Computed values

Compound; Symmetry; Case; Method; Remark; Formation enthalpy [eV]
La2Rh4InSn3; P-4m2; neutral rhodium self-interstitial, 30-atom host supercell, chemical potentials taken from the elemental phases; PBEsol; -; 0.38
Ca2Ru3O8; C2/m; neutral copper interstitial defect, 26-atom host supercell, chemical potentials taken from the elemental phases; HSE06; doubtful: it includes the strain energy of another functional's geometry; 0.06